Computed values

| Formula | Symmetry | System | Method | Result |
|---|---|---|---|---|
| triclinic C2H6N10S2 | P-1, No. 2 | - | r2SCAN+D4 | computed minimum vertical band gap 2.635 eV |
| cubic ordered Zr0.75Ti0.25O2 | P-43m, No. 215 | - | evGW@r2SCAN | computed minimum vertical band gap 6.168 eV |
| Cs3Rb3Bi2 | P3m1 | +1.6% biaxial strain in the (0001) plane | DFT-HSE06 | computed minimum vertical band gap 0.411 eV; elastic strain energy 1.991 meV per atom; ⟨σ∥⟩ (tension positive) 0.348 GPa |
| cubic Cs2PdF6 | Fm-3m, No. 225 | - | DFT-r2SCAN | computed minimum vertical band gap 2.791 eV |
| rhombohedral ordered ScIn0.5Ga0.5O3 | R3, No. 146 | uniaxial [11-20] strain of -0.75% | AM05 | computed minimum vertical band gap 3.251 eV |
| YAuSnS3 | Cmcm | - | DFT-HSE06 | computed minimum vertical band gap 1.489 eV; mh* (harmonic average over directions) 0.351 m_0 |
| monoclinic Rb2HfCl4Br2 | C2/m, No. 12 | - | DFT-HSE06 | computed minimum vertical band gap 4.983 eV |
| tetragonal Rb2TeO2F4 | I4/m, No. 87 | - | GW (G0W0 from r2SCAN) | computed minimum vertical band gap 7.488 eV; median optical excitation energy 17.55 eV |